tetragonal Ga8Au4SrSi (P4mm, No. 99) by r2SCAN meta-GGA => ε″ (interband, 3 eV) 16, ε″ (interband, 5 eV) 5.2
tetragonal SnPd2Zr2 (P4/mbm, No. 127) by r2SCAN meta-GGA => ε″ (interband, 0.5 eV) 24, ε″ (interband, 0.75 eV) 31, ε″ (interband, 1 eV) 41, ε″ (interband, 1.25 eV) 32, ε″ (interband, 1.5 eV) 25, ε″ (interband, 2 eV) 26
tetragonal Sn2InCa (P4/mmm, No. 123) by r2SCAN meta-GGA => ε″ (interband, 3 eV) 7.3, ε″ (interband, 5 eV) 5.0
Y2Zn5Al3 (Ibam) by r2SCAN meta-GGA => ε″ (interband, 0.5 eV) 34, ε″ (interband, 0.75 eV) 20, ε″ (interband, 1 eV) 21, ε″ (interband, 1.25 eV) 18, ε″ (interband, 1.5 eV) 21, ε″ (interband, 2 eV) 19
tetragonal InRh3Nb2 (P4/mmm, No. 123) by r2SCAN meta-GGA => ε″ (interband, 0.5 eV) 47, ε″ (interband, 0.75 eV) 42, ε″ (interband, 1 eV) 39, ε″ (interband, 1.25 eV) 28, ε″ (interband, 1.5 eV) 25, ε″ (interband, 2 eV) 31
cubic Fe4MoMg (F-43m, No. 216) by r2SCAN meta-GGA => ε″ (interband, 3 eV) 18, ε″ (interband, 5 eV) 7.6
tetragonal Ir4NiMo5 (P4/mmm, No. 123) by r2SCAN meta-GGA => ε″ (interband, 0.5 eV) 66, ε″ (interband, 0.75 eV) 54, ε″ (interband, 1 eV) 49, ε″ (interband, 1.25 eV) 44, ε″ (interband, 1.5 eV) 45, ε″ (interband, 2 eV) 35
monoclinic Y6As2P3Te (C2/m, No. 12) by r2SCAN meta-GGA => ε″ (interband, 3 eV) 9.2, ε″ (interband, 5 eV) 9.2